{"formula": "the product complex of the gas-phase ligand exchange BH2CH3 + SiH4 → BH3 + SiH3CH3", "case": "singlet", "xc": "ωB97X-D3(BJ)", "entropy minus the summed entropies of the isolated reactants, all at 1 bar and 298 K [J/(mol K)]": -133.7, "B–Si bond length (additional bond between the reactants) [angstrom]": 2.19, "order of the additional boron-silicon bond between the two reacting species from Mayer analysis": 0.35, "B–H bond length (additional bond between the reactants) [angstrom]": 1.29, "order of the additional boron-hydrogen bond between the two reacting species from Mayer analysis": 0.44, "net Hirshfeld charge on the first reactant moiety [e]": -0.21}
{"formula": "Au-on-Si substitution near the interface of HfO2/SiO2 on Si0.75Ge0.25(001) coherently strained to Si", "case": "3.0 Å into the Si0.75Ge0.25 from interface 1, the upper (001) face of Si0.75Ge0.25 against SiO2", "xc": "HISS", "remark": "one site in one model", "Fermi level position above the Si0.75Ge0.25 VBM where the stable charge state changes between 0 and -1 [eV]": 0.40}
{"formula": "β-Si3N4(0001) slab with 6.0 NH2 and 6.0 NH surface sites per nm²", "case": "reaction N-GaEt2* + N2H4 → N-GaEt(NHNH2)* + C2H6 (co-reactant's ligand exchange; following N-H* + GaEt3 → N-GaEt2* + C2H6; the grafted Ga is bonded to one N and one NH2 of the surface), 1.50 nm² cell", "xc": "r²SCAN+rVV10", "reaction-induced change in the cell's outward surface dipole, with any gaseous byproduct removed, relative to the surface before the step [e Å]": -0.02}
{"formula": "silanol-terminated SiO2 (α-cristobalite, (101) face) with 4.9 single ≡Si–OH sites per nm²", "case": "adsorbed product of the step O-InCl2* + Sb(SiMe3)3 → O-InCl(Sb(SiMe3)2)* + SiMe3Cl (earlier: InCl3 monomer binds at O-H and loses Cl as HCl), coverage 0.61 per nm²", "xc": "r²SCAN on r²SCAN+rVV10 geometries", "remark": "the product may have lower forms", "adsorption-induced vacuum level shift ΔE_vac (relative to the surface without adsorbate) [eV]": -0.62}
{"formula": "amorphous In-Ga-Zn oxide (In:Ga:Zn = 5:1:3)", "case": "In atom (bonded to 6 O; 3.82 Å from the defect) at an O vacancy with one H 2.5 Å away (charge -1; as H on metal; the missing O was bonded to 3 In and 1 Zn; the metals nearest to the vacant site are In at 1.6 Å, In at 1.8 Å, Zn at 2.7 Å, In at 2.7 Å and In at 3.3 Å)", "xc": "HSE06 on r²SCAN geometries", "remark": "such values missed their lab check, which had only other elements; a learned potential made the glass; metals trap two of the electrons, and in HSE06 such forms are almost never as stable as charge +1", "¹¹⁵In quadrupolar coupling constant C_Q [MHz]": -42}
{"formula": "a bilayer of α-In2Se3-type Al2Te3 (fourfold side down) in AbBcA BaAcB stacking", "case": "sites lettered from the bottom, anions in capitals", "xc": "LDA", "remark": "not checked against measurements; rough, as the gap is nearly or fully closed", "vdW gap d_vdW (atomic plane to atomic plane) [angstrom]": 3.310, "potential step ΔV (upper minus lower vacuum) [mV]": -2079.8, "rigid-layer shear mode frequency [cm⁻¹]": 12.7, "layer-breathing phonon frequency with the layers treated as rigid [cm⁻¹]": 22.1}
{"formula": "hafnon (hafnium(IV) silicate)", "case": "vacancy-F pair (V_Hf–F_O), charge 0, spin 1/2, about C1 symmetry, nucleus: Hf with 8 O at 2.11 to 2.27 Å, 4.59 Å from the atom with the most spin", "xc": "PBEsol on HSE06 geometries", "remark": "this charge is never the stable one", "spin-up minus spin-down electron count in the atom's Voronoi cell [electrons]": -0.001}
{"formula": "N on O's site with added H near the interface of amorphous SiO2 on β-Ga2O3(-201)", "case": "3.1 Å into the β-Ga2O3 from interface 1", "xc": "TASK", "remark": "one site in one model; the passivant doesn't stay bonded at the defect; the same calculation in HSE06 missed its lab check", "(+2/0) CTL referenced to the VBM of β-Ga2O3 [eV]": 0.14}
{"formula": "AlH(CH3)2Cl* dissociation to AlH(CH3)Cl* + CH3* on Ni2Al3(10-11)-Al", "xc": "optB88-vdW//rev-vdW-DF2", "remark": "the same calculation in rev-vdW-DF2 missed its lab check", "intrinsic activation energy of the surface step, from the adsorbed reactant [eV]": 0.38}
{"formula": "gallium substituting for hafnium near the interface of amorphous HfO2 on amorphous InGaZn4O7", "case": "1.2 Å into the amorphous HfO2 from interface 2, at a site bonded to 6 O", "xc": "HISS", "remark": "one site in one model; a metastable level in HSE06; not converged with the cell's size; the same calculation in HSE06 missed its lab check", "ε(0/-1) − E_VBM, a-InGaZn4O7 [eV]": 1.42}
{"formula": "amorphous Ga-Zn oxide (Ga:Zn = 1:2)", "case": "O atom (bonded to 1 Ga and 3 Zn; 3.64 Å from the defect) at interstitial H (charge -1; as a hydroxyl; nearest metals Zn at 2.4 Å, Zn at 2.5 Å, Ga at 2.6 Å, Zn at 2.7 Å and Ga at 3.2 Å)", "xc": "r²SCAN", "remark": "such values missed their lab check; a learned potential made the glass; the structure isn't a minimum in HSE06; metals trap two of the electrons, and in HSE06 such forms are almost never as stable as charge +1; includes a lasting rearrangement of the glass", "¹⁷O quadrupole coupling C_Q (eQV_zz/h) [MHz]": 2.98, "ηQ": 0.85}
{"formula": "In2O3:Se (Ia-3, [Se] = 9.5×10²⁰ cm⁻³, 3.12% of In sites)", "case": "periodic array of neutral dopants, site beside 6 O, at the undoped r2SCAN lattice, site symmetry 1, no spin-orbit coupling", "xc": "HSE06 on r²SCAN geometries", "remark": "this method missed its lab check; another form is close in energy, and other methods may prefer it", "calculated change in Eg on adding as many electrons to the undoped host in jellium [eV]": -0.108, "optical band gap widening (undoped host, same electron concentration, jellium background) [eV]": 1.134, "optical mass m_opt with the donors replaced by host atoms and jellium at the same free-electron count [mₑ]": 0.368, "unscreened plasma frequency of the undoped host with the same number of electrons in a jellium background [eV]": 1.89}